Calculated properties

Task: estimate the GW (G₀W₀@PBEsol) result for zinc-blende AlAs (F-43m) (-1.6% biaxial strain in the (110) plane).
Answer: calculated electronic band gap 1.77 eV
Measurements on unstrained AlAs (zincblende, F-43m) find a band gap of 2.15 eV (298 K).

Q: What does rigid-ion Morse (force field) give for GeSi2O6 (C2) (-4.5% biaxial strain in the (001) plane)?
A: The elastic strain energy is 14.13 meV per atom and the avg. in-plane stress (+ = tension) is -3.955 GPa.